Calculated properties

Within rSCAN, NbW (Pm-3m) is found to have a volume per atom of 16.8 Å3/atom. In3AlN4 (Pm, no. 6) (under biaxial strain of +1.5% in the (100) plane) was studied in PET-OMat-S (machine-learned potential), where its E_strain equals 5.332 meV per atom and its average in-plane stress (σxx + σyy)/2 (tensile > 0) equals 3.836 GPa. Within SCAN, AgAuCd2Sb2 (R3m) is found to have a mean density of states in a window of roughly ±0.2 eV centred on EF of 0.270 states/eV per atom. Within PBEsol, GaAl3Sb4 (Pmm2, no. 25) (8 GPa) is found to have a volume per atom of 21.2 Å3/atom. Within PBEsol, cristobalite-type GeO2 (P41212, no. 92) is found to have a ΔHf of -1.63 eV atom⁻¹. As measured, GeO2 (phase not stated) has a formation enthalpy of -580 kJ/mol (298 K). Within LDA, In2GaP2As (I-4m2, no. 119) is found to have an elastic Debye temperature θD of 308.2 K. Li2TaVO6 (R3, no. 146) (+2% [0001] uniaxial strain) was studied in optB88-vdW, where its reciprocal of the direction-averaged inverse hole effective mass equals 2.025 m_e, its E_strain equals 1.506 meV per atom and its uniaxial stress σ (positive in tension) equals 3.719 GPa. Within GFN1-xTB (tight binding), B1 InN is found to have an elastic Debye temperature θD of 422.8 K. Experimentally, InN (P63mc) has a Debye temperature of 660 K (calorimetric, fit over narrow temperature range, heat capacity Debye fit).